Computed values

B3LYP-D4/C-PCM with 12 explicit outer waters run on aqueous [Ga(C3H4N2)2(H2O)4]³⁺, octahedral, singlet, ligand bound by 2 ring N, protonated at ring N ×2; ligand, in any protonation state: imidazole finished: mean bond length from Ga to the ligand's ring N = 2.026 Å, mean bond length from Ga to water = 2.022 Å, number of hydrogen bonds donated to the outer waters = 9, number of hydrogen bonds accepted from the outer waters = 0.00